Crystal  Space group  Theory  Refractive index extrapolated to infinite wavelength  High-frequency dielectric constant ε∞  589 nm refractive index  Optical birefringence (λ → ∞)  Δn at 589 nm  Threshold energy for direct absorption of 1 per micrometer [eV]
CsKCeBr6  P-31c  r2SCAN+rVV10 shifted to the HSE06 gap  1.75  3.07  1.85  0.000  0.004  2.85